Calculated properties

Compound; Case; Method; Remark; ¹⁷O C_Q [MHz]
low-density amorphous structure of InGaZnO4 at 5.24 grams per cubic centimetre; "O atom (bonded to 1 In, 2 Ga and 1 Zn; to 1 In, 1 Ga and 1 Zn without the defect; 3.38 Å from the defect) at an O vacancy (charge 0; the missing O was bonded to 1 In, 2 Ga and 1 Zn; nearest metals Zn at 1.7 Å, Ga at 1.8 Å, Ga at 1.9 Å, In at 2.5 Å and Zn at 3.7 Å)"; HSE06 on r2SCAN geometries; "such values missed their lab check; a learned potential made the glass"; -1.76